Relaxed structures from a DFT study of As on Ga's site at the P core of the 30° Shockley partial in GaP (F-43m)

They can include metastable forms and reference structures, such as a clean host or a free molecule. Learned potentials proposed many of the starting structures, and made any amorphous part.

The defect in the dipole's cell (AsGa287P288), relaxed in r2SCAN:
576
Lattice="20.6184 -18.908 0.9328 19.5518 18.908 -0.8187 0 0 15.4207" pbc="T T T"
P 12.036 9.087 -0.335
Ga 27.621 9.822 -0.288
P 16.536 5.899 -0.169
Ga 25.442 6.664 -0.201
P 18.742 9.034 -0.157
P 25.411 9.021 -0.208
Ga 14.277 9.848 -0.219
Ga 20.969 9.812 -0.156
P 14.295 12.208 -0.196
Ga 23.192 12.952 -0.159
P 21.068 2.739 -0.064
Ga 16.599 3.542 -0.104
Ga 23.287 3.525 -0.091
P 23.223 5.882 -0.146
Ga 18.768 6.674 -0.142
P 20.97 12.173 -0.125
Ga 16.535 12.98 -0.128
P 23.211 15.317 -0.086
Ga 14.596 0.403 0.044
Ga 21.174 0.382 0.048
P 16.597 15.339 -0.046
Ga 18.837 16.135 -0.027
P 12.423 -0.433 0.124
Ga 25.825 -2.746 0.233
Ga 12.465 -2.802 0.261
P 28.169 -6.662 0.396
Ga 10.297 -6.034 0.429
P 10.301 -3.704 0.416
P 30.427 -3.443 0.39
P 8.063 -6.744 0.55
Ga 30.41 -5.827 0.485
Ga 5.867 -2.816 0.629
Ga 32.697 -2.697 0.825
P 5.946 -0.414 0.86
Ga 3.779 0.437 0.91
P 39.658 -0.405 1.049
Ga 37.452 0.398 1.112
P 32.874 -0.352 1.226
P 4.095 2.785 1.173
Ga 6.35 3.626 1.317
Ga 33.17 3.604 1.438
P 6.387 5.968 1.371
P 33.205 5.954 1.471
Ga 8.653 6.697 1.525
P 9.187 -0.573 1.643
P 30.959 2.882 1.604
Ga 28.762 6.723 1.602
P 28.744 9.07 1.618
Ga 10.902 9.88 1.569
P 11.016 2.729 1.669
P 13.176 5.912 1.672
P 26.562 5.896 1.718
Ga 15.413 6.689 1.747
P 15.393 9.05 1.722
Ga 24.302 9.805 1.727
P 17.722 2.748 1.846
P 24.406 2.743 1.84
Ga 26.617 3.534 1.774
Ga 13.239 3.551 1.758
P 19.885 5.887 1.794
Ga 22.11 6.667 1.781
P 22.08 9.026 1.768
Ga 17.629 9.826 1.77
P 17.641 12.187 1.801
P 24.294 12.164 1.753
Ga 19.871 12.97 1.814
P 28.887 -0.391 1.881
Ga 24.532 0.385 1.938
Ga 19.948 3.528 1.853
P 19.921 15.333 1.893
Ga 22.147 16.131 1.872
P 15.627 -0.397 2.024
P 22.318 -0.405 1.975
Ga 11.293 0.397 1.992
Ga 17.846 0.392 1.988
P 18.024 -16.141 2.12
Ga 20.249 -15.346 2.091
P 20.228 -3.545 2.109
Ga 15.762 -2.756 2.126
Ga 22.453 -2.762 2.114
P 20.305 -12.985 2.169
Ga 15.868 -12.182 2.22
Ga 22.538 -12.202 2.184
P 15.869 -9.824 2.242
P 22.554 -9.838 2.211
Ga 18.09 -9.044 2.205
P 18.064 -6.685 2.187
P 24.777 -6.686 2.229
Ga 20.289 -5.904 2.176
P 13.553 -3.555 2.206
P 26.972 -3.532 2.203
Ga 29.205 -2.707 2.241
Ga 30.943 0.625 2.238
Ga 24.787 -9.047 2.261
Ga 13.604 -5.917 2.253
Ga 27.014 -5.892 2.297
Ga 9.176 -2.882 2.298
P 29.286 -9.836 2.41
Ga 11.415 -9.067 2.357
P 11.393 -6.712 2.375
P 31.537 -6.651 2.449
Ga 6.955 -5.965 2.489
P 6.966 -3.607 2.525
Ga 33.79 -5.9 2.654
P 33.842 -3.54 2.735
Ga 7.232 0.429 2.675
Ga 36.108 -2.771 2.822
P 2.757 -0.405 2.845
Ga 0.551 0.405 2.906
P 36.346 -0.413 3.022
Ga 34.152 0.366 3.122
P 7.513 2.737 3.199
P 34.256 2.757 3.323
Ga 32.1 6.723 3.417
Ga 9.794 3.469 3.516
Ga 29.892 3.689 3.542
P 9.783 5.856 3.48
P 29.864 6.012 3.528
P 12.02 9.056 3.521
Ga 12.022 6.679 3.574
P 25.418 9.033 3.644
Ga 14.263 9.836 3.637
Ga 27.633 9.826 3.561
P 14.361 2.749 3.721
P 27.73 2.753 3.694
P 16.534 5.893 3.689
P 23.23 5.886 3.706
Ga 18.766 6.673 3.716
Ga 25.449 6.675 3.65
P 18.744 9.034 3.698
Ga 20.972 9.816 3.7
P 14.281 12.202 3.661
P 20.98 12.178 3.73
Ga 16.523 12.975 3.731
Ga 23.204 12.965 3.698
Ga 27.801 0.371 3.826
P 21.073 2.742 3.789
Ga 16.597 3.533 3.76
Ga 23.289 3.527 3.761
P 16.577 15.336 3.818
P 23.254 15.331 3.766
Ga 18.816 16.132 3.834
P 18.992 -0.402 3.909
P 25.603 -0.406 3.905
Ga 14.467 0.396 3.931
Ga 21.202 0.385 3.892
P 21.348 -16.136 4.016
Ga 23.587 -15.338 4.035
Ga 19.106 -2.76 4.026
P 12.22 -0.411 4.032
Ga 16.913 -15.347 4.065
P 16.967 -12.982 4.133
P 23.65 -12.976 4.122
Ga 19.19 -12.196 4.105
P 19.201 -9.833 4.131
Ga 21.43 -9.052 4.135
P 21.409 -6.69 4.114
Ga 16.949 -5.905 4.114
Ga 23.641 -5.907 4.142
P 16.89 -3.546 4.051
P 23.584 -3.549 4.065
Ga 12.431 -2.768 4.127
Ga 25.814 -2.755 4.097
Ga 25.881 -12.164 4.213
P 25.915 -9.806 4.214
Ga 14.759 -9.049 4.179
P 14.733 -6.693 4.166
P 30.442 -3.437 4.241
P 12.546 -9.841 4.253
Ga 28.162 -9.028 4.31
P 28.172 -6.653 4.253
Ga 10.258 -5.904 4.299
Ga 30.415 -5.822 4.339
P 10.215 -3.512 4.308
P 8.06 -6.726 4.402
Ga 5.931 -2.794 4.506
P 6.182 -0.425 4.628
Ga 32.733 -2.727 4.668
Ga 31.012 0.624 4.72
Ga 3.941 0.4 4.752
P 39.59 -0.406 4.92
Ga 37.388 0.401 4.995
P 4.098 2.761 5.02
P 33.065 -0.408 5.07
Ga 6.35 3.543 5.117
P 6.398 5.909 5.194
Ga 33.192 3.611 5.274
P 33.211 5.96 5.328
P 30.995 2.869 5.422
Ga 8.647 6.674 5.37
Ga 10.896 9.87 5.422
P 10.949 2.681 5.53
P 13.154 5.882 5.53
Ga 28.759 6.722 5.478
P 28.748 9.063 5.472
Ga 13.198 3.514 5.613
Ga 26.608 3.537 5.609
P 19.888 5.885 5.648
P 26.558 5.897 5.571
Ga 15.396 6.672 5.6
Ga 22.111 6.664 5.634
P 15.384 9.036 5.574
P 22.079 9.022 5.623
Ga 17.622 9.816 5.622
Ga 24.3 9.798 5.582
P 24.288 12.153 5.612
P 29.066 -0.339 5.727
P 17.731 2.747 5.701
P 24.398 2.742 5.695
Ga 19.954 3.528 5.707
P 17.638 12.178 5.652
Ga 19.869 12.965 5.665
P 19.921 15.327 5.737
Ga 22.147 16.13 5.712
P 15.663 -0.403 5.83
P 22.293 -0.408 5.845
Ga 17.87 0.391 5.814
Ga 24.499 0.384 5.818
P 18.007 -16.139 5.981
Ga 20.234 -15.342 5.954
P 20.297 -12.981 6.028
Ga 22.528 -12.192 6.048
P 18.06 -6.684 6.048
Ga 20.286 -5.906 6.036
P 13.569 -3.564 6.034
P 20.222 -3.547 5.971
Ga 15.773 -2.762 5.969
Ga 22.446 -2.764 5.973
Ga 11.17 0.366 6.042
Ga 15.873 -12.178 6.076
P 15.868 -9.82 6.103
P 22.553 -9.829 6.07
Ga 18.09 -9.043 6.064
Ga 24.786 -9.036 6.129
P 24.783 -6.674 6.09
Ga 13.613 -5.924 6.095
P 26.994 -3.513 6.056
Ga 29.234 -2.674 6.09
Ga 11.421 -9.084 6.182
P 11.407 -6.735 6.173
Ga 27.023 -5.878 6.154
P 29.283 -9.854 6.259
P 31.531 -6.658 6.304
Ga 6.95 -5.986 6.354
P 6.948 -3.639 6.417
Ga 9.152 -2.894 6.356
Ga 33.782 -5.903 6.518
P 33.826 -3.54 6.612
P 2.761 -0.407 6.642
Ga 36.086 -2.762 6.688
Ga 0.56 0.401 6.72
Ga 7.082 0.411 6.668
P 36.274 -0.399 6.919
P 9.152 -0.604 7.039
Ga 34.063 0.424 7.044
P 7.467 2.732 7.056
P 34.244 2.789 7.191
P 9.768 5.853 7.335
Ga 32.091 6.727 7.275
Ga 9.757 3.469 7.371
Ga 29.898 3.587 7.379
P 29.877 5.946 7.378
Ga 12.01 6.672 7.428
P 12.015 9.05 7.374
Ga 27.627 9.797 7.41
P 27.712 2.771 7.54
P 16.533 5.896 7.542
Ga 25.441 6.659 7.507
P 25.412 9.013 7.497
Ga 14.26 9.826 7.49
P 14.283 12.191 7.513
Ga 27.877 0.419 7.619
P 14.372 2.744 7.568
P 21.069 2.737 7.647
Ga 16.597 3.54 7.608
Ga 23.287 3.522 7.619
P 23.223 5.879 7.563
Ga 18.766 6.671 7.569
P 18.738 9.029 7.553
Ga 20.966 9.807 7.555
P 20.965 12.166 7.585
Ga 23.186 12.945 7.552
Ga 16.525 12.97 7.58
P 23.207 15.303 7.621
P 25.662 -0.393 7.732
P 16.585 15.331 7.661
Ga 18.824 16.13 7.681
P 12.464 -0.441 7.849
P 18.956 -0.402 7.777
Ga 14.619 0.398 7.765
Ga 21.173 0.38 7.758
P 21.348 -16.142 7.865
Ga 16.913 -15.343 7.931
Ga 23.588 -15.349 7.888
P 16.874 -3.542 7.915
P 23.591 -3.541 7.919
Ga 19.094 -2.759 7.885
Ga 25.823 -2.745 7.945
P 16.966 -12.979 7.993
P 23.651 -12.987 7.97
Ga 19.19 -12.196 7.966
P 19.203 -9.833 7.989
Ga 21.432 -9.051 7.996
Ga 14.746 -9.046 8.039
P 14.716 -6.686 8.03
P 21.414 -6.689 7.971
Ga 16.937 -5.902 7.974
Ga 23.644 -5.9 7.999
Ga 12.486 -2.809 7.978
Ga 25.895 -12.214 8.054
P 12.525 -9.823 8.116
P 25.919 -9.842 8.062
P 28.168 -6.666 8.108
Ga 10.315 -6.07 8.143
P 10.344 -3.755 8.143
P 30.426 -3.446 8.101
Ga 28.16 -9.045 8.162
P 8.079 -6.779 8.238
Ga 30.408 -5.831 8.196
Ga 5.859 -2.81 8.358
Ga 32.695 -2.698 8.536
P 5.903 -0.432 8.485
Ga 3.76 0.404 8.636
P 39.641 -0.41 8.764
Ga 37.441 0.397 8.825
P 32.874 -0.353 8.936
P 4.07 2.753 8.884
Ga 6.34 3.513 8.992
P 6.393 5.885 9.064
Ga 33.17 3.604 9.15
P 33.203 5.954 9.184
Ga 8.641 6.663 9.23
P 9.204 -0.619 9.301
P 30.958 2.884 9.316
Ga 28.762 6.72 9.314
P 28.744 9.065 9.329
Ga 10.894 9.863 9.277
P 10.98 2.699 9.356
P 13.16 5.894 9.379
P 26.561 5.895 9.428
P 15.383 9.038 9.43
Ga 24.297 9.789 9.434
Ga 13.208 3.533 9.455
Ga 26.617 3.534 9.485
P 19.882 5.881 9.503
Ga 15.399 6.677 9.454
Ga 22.107 6.658 9.49
P 22.075 9.014 9.477
Ga 17.618 9.816 9.478
P 24.289 12.14 9.457
P 17.629 12.177 9.509
Ga 19.859 12.958 9.521
P 28.887 -0.391 9.592
Ga 24.531 0.385 9.649
P 17.721 2.745 9.557
P 24.406 2.743 9.55
Ga 19.946 3.524 9.563
P 19.902 15.32 9.597
Ga 22.126 16.111 9.572
P 15.637 -0.397 9.748
P 22.317 -0.405 9.687
Ga 11.286 0.371 9.698
Ga 17.851 0.39 9.706
P 18.023 -16.142 9.835
Ga 20.25 -15.348 9.813
P 20.227 -3.545 9.821
Ga 15.765 -2.756 9.844
Ga 22.452 -2.76 9.826
P 20.304 -12.987 9.884
Ga 15.867 -12.181 9.933
Ga 22.539 -12.209 9.908
P 22.554 -9.843 9.927
Ga 18.088 -9.045 9.918
P 18.062 -6.685 9.899
P 24.777 -6.692 9.941
Ga 20.287 -5.904 9.888
P 13.557 -3.553 9.932
P 26.971 -3.534 9.913
Ga 30.943 0.626 9.949
P 15.866 -9.824 9.954
Ga 24.789 -9.056 9.976
Ga 13.603 -5.915 9.971
Ga 27.012 -5.894 10.007
Ga 9.183 -2.908 9.992
Ga 29.204 -2.708 9.951
P 29.28 -9.863 10.115
Ga 11.416 -9.074 10.075
P 11.396 -6.721 10.102
P 31.532 -6.664 10.158
Ga 6.964 -6.03 10.172
P 6.988 -3.702 10.184
Ga 7.189 0.318 10.319
Ga 33.785 -5.909 10.364
P 33.839 -3.546 10.445
Ga 36.104 -2.776 10.533
P 2.724 -0.429 10.561
Ga 0.538 0.396 10.621
P 36.343 -0.417 10.737
Ga 34.15 0.364 10.834
P 7.501 2.645 10.912
P 34.256 2.756 11.035
Ga 32.098 6.723 11.132
Ga 9.766 3.441 11.21
P 9.774 5.835 11.187
P 29.861 6.015 11.244
P 12.015 9.046 11.231
Ga 29.89 3.692 11.255
Ga 12.013 6.667 11.282
Ga 14.258 9.83 11.347
Ga 27.633 9.82 11.275
P 14.346 2.748 11.424
P 27.73 2.755 11.406
P 16.526 5.886 11.396
P 23.229 5.884 11.417
Ga 18.758 6.662 11.424
Ga 25.448 6.672 11.361
P 18.731 9.019 11.407
P 25.416 9.028 11.354
Ga 20.958 9.792 11.408
P 20.955 12.147 11.437
P 14.277 12.197 11.371
Ga 23.175 12.912 11.403
Ga 16.52 12.971 11.441
Ga 27.801 0.372 11.536
P 21.073 2.741 11.5
Ga 16.586 3.528 11.465
Ga 23.289 3.525 11.472
P 16.575 15.332 11.529
P 23.194 15.258 11.463
Ga 18.813 16.127 11.544
P 18.994 -0.403 11.625
P 25.603 -0.405 11.615
Ga 14.456 0.398 11.645
Ga 21.203 0.385 11.605
P 21.358 -16.146 11.735
Ga 19.107 -2.76 11.739
Ga 23.611 -15.368 11.77
Ga 16.912 -15.348 11.778
P 16.967 -12.983 11.845
P 23.658 -13 11.84
Ga 19.19 -12.198 11.818
P 19.201 -9.834 11.843
Ga 21.429 -9.052 11.847
P 21.409 -6.691 11.825
Ga 16.948 -5.905 11.828
P 16.891 -3.547 11.767
P 23.584 -3.55 11.775
Ga 12.417 -2.758 11.846
Ga 25.814 -2.755 11.807
P 12.2 -0.4 11.754
Ga 25.899 -12.213 11.914
P 25.922 -9.841 11.917
Ga 14.757 -9.049 11.893
P 14.732 -6.693 11.882
Ga 23.641 -5.908 11.852
P 12.544 -9.841 11.972
Ga 28.162 -9.04 12.015
P 28.171 -6.662 11.96
Ga 10.246 -5.894 12.016
Ga 30.413 -5.827 12.047
P 10.196 -3.493 12.028
P 30.441 -3.441 11.95
P 8.056 -6.737 12.115
Ga 5.86 -2.944 12.094
P 6.14 -0.674 12.168
Ga 32.732 -2.729 12.378
Ga 4.001 0.327 12.426
Ga 31.012 0.623 12.431
P 39.588 -0.412 12.639
Ga 37.388 0.399 12.711
P 4.156 2.708 12.744
P 33.064 -0.41 12.782
Ga 6.413 3.516 12.87
P 6.418 5.892 12.912
Ga 33.191 3.609 12.985
P 33.211 5.958 13.04
P 30.994 2.869 13.133
Ga 8.66 6.681 13.078
Ga 10.901 9.876 13.13
P 13.157 5.892 13.24
Ga 28.757 6.73 13.194
P 28.742 9.073 13.195
P 10.938 2.725 13.251
Ga 13.2 3.524 13.321
Ga 26.608 3.539 13.321
P 26.557 5.9 13.284
Ga 15.4 6.675 13.309
Ga 22.109 6.66 13.345
P 15.386 9.039 13.284
P 22.075 9.016 13.333
Ga 17.623 9.816 13.332
Ga 24.297 9.791 13.294
P 24.281 12.144 13.322
P 29.065 -0.34 13.437
P 17.726 2.746 13.408
P 24.399 2.743 13.406
Ga 19.95 3.526 13.417
P 19.885 5.883 13.358
P 17.638 12.178 13.362
Ga 19.869 12.962 13.374
P 19.923 15.325 13.447
Ga 22.151 16.121 13.418
P 15.654 -0.402 13.541
Ga 17.864 0.391 13.526
Ga 24.5 0.385 13.529
P 22.296 -0.408 13.557
P 18.01 -16.141 13.692
Ga 20.239 -15.347 13.664
P 20.301 -12.984 13.738
Ga 20.287 -5.905 13.745
P 13.56 -3.559 13.746
P 20.224 -3.546 13.682
Ga 15.767 -2.76 13.681
Ga 22.448 -2.763 13.683
Ga 11.137 0.422 13.749
Ga 15.872 -12.179 13.786
Ga 22.534 -12.197 13.756
P 15.869 -9.822 13.813
P 22.555 -9.833 13.778
Ga 18.09 -9.044 13.774
Ga 24.791 -9.045 13.827
P 18.062 -6.685 13.759
P 24.785 -6.681 13.794
Ga 13.608 -5.92 13.807
P 26.994 -3.516 13.765
Ga 29.234 -2.675 13.799
Ga 11.415 -9.074 13.898
P 11.397 -6.721 13.89
Ga 27.024 -5.881 13.86
P 29.287 -9.85 13.967
P 31.533 -6.654 14.013
Ga 6.942 -5.992 14.066
P 6.896 -3.646 14.086
Ga 9.075 -2.851 14.052
Ga 33.784 -5.901 14.228
P 33.829 -3.539 14.323
P 2.794 -0.414 14.342
Ga 36.09 -2.762 14.4
Ga 0.586 0.397 14.425
As 6.987 0.556 14.379
P 36.275 -0.399 14.633
P 9.055 -0.524 14.807
Ga 34.064 0.423 14.756
P 34.244 2.788 14.9
P 7.59 2.909 14.907
Ga 32.091 6.728 14.984
Ga 9.844 3.578 15.136
Ga 29.897 3.588 15.089
P 9.815 5.935 15.053
P 29.877 5.946 15.089
Ga 12.046 6.722 15.142
Ga 27.878 0.419 15.329
P 14.371 2.751 15.278
P 27.712 2.771 15.25
P 25.663 -0.394 15.442
P 18.956 -0.401 15.485
P 21.364 -16.144 15.572
Ga 23.61 -15.36 15.58
Ga 16.913 -15.344 15.638
P 16.875 -3.542 15.622
P 23.594 -3.543 15.627
Ga 19.094 -2.758 15.594
P 16.967 -12.98 15.701
P 23.659 -12.993 15.673
Ga 19.191 -12.196 15.672
P 19.205 -9.833 15.697
Ga 14.747 -9.046 15.747
Ga 21.433 -9.05 15.701
P 14.718 -6.687 15.736
P 21.415 -6.688 15.679
Ga 16.938 -5.902 15.683
Ga 23.646 -5.902 15.704
Ga 25.898 -12.202 15.753
P 12.526 -9.822 15.824
P 25.921 -9.832 15.766
Ga 28.163 -9.039 15.869
